Calculated properties

[transition-state theory on HSE06-D3(BJ)//r²SCAN+rVV10] hydroxylated hexagonal La₂O₃(0001) (10.0 OH/nm²), reaction O-H* + HfCl4 → O-HfCl3* + HCl, at a gas pressure of 10 Pa, in a 1.20 nm² simulation cell (remark: r2SCAN+rVV10 missed its lab check on sticking probabilities; a higher saddle may lie on the way; other bonds change too; the saddle may be that of another motion; the slab has a lower form; the surface has many forms, and lower ones may exist; with estimated vibrations): log10(k_rev/s⁻¹) at 250 °C = 10.7, log10 of the probability of reaction per gas-surface collision at 250 °C = 0.0
[DFT (r2SCAN)] wurtzite AlN with Be on 25% of the cation sites and Ti on 25% of the cation sites, stress-free, one quasi-random Al24Be12Ti12N48 cell (remark: not checked against measurements): a-axis lattice parameter = 3.123 Å, c-axis lattice parameter = 4.805 Å
[HSE06-D3//r²SCAN+rVV10] C₂H₆ + clean bixbyite Y₂O₃(111) system, molecular adsorbate, areal density 0.52 nm⁻²: electronic adsorption energy ΔE_ads, exothermic negative = -0.54 eV
[DFT-PBEsol] BaPd2Sb2 (space group I4/mmm), r2SCAN structure (remark: without dispersion, so weakly bound layers or chains may lie too far apart): specific Sharvin conductance, (001) plane = 0.524 ×10¹⁵ S/m², specific Sharvin conductance, (100) plane = 0.431 ×10¹⁵ S/m², specific Sharvin conductance, (110) plane = 0.422 ×10¹⁵ S/m², specific Sharvin conductance, (101) plane = 0.450 ×10¹⁵ S/m², specific Sharvin conductance, (111) plane = 0.438 ×10¹⁵ S/m²